Computed values

crystal & system & method & remark & oxygen-17 quadrupolar coupling C_Q [MHz] & EFG tensor asymmetry \\
\hline
amorphous InGaZnO4 & O atom (of a hydroxyl; neighbours Ga at 1.89 Å (which has 4 O), In at 2.25 Å (6 O); H at 0.987 Å; 0.99 Å from the defect) at interstitial H (charge -1; as a hydroxyl; nearest metals Ga at 2.5 Å, Ga at 2.7 Å, In at 2.8 Å, Ga at 3.2 Å and Zn at 3.2 Å) & LAK on r2SCAN geometries & such values missed their lab check; a learned potential made the glass; it may ionize in a larger cell; metals trap two of the electrons, and in HSE06 such forms are almost never as stable as charge +1; includes a lasting rearrangement of the glass & 5.43 & 0.86 \\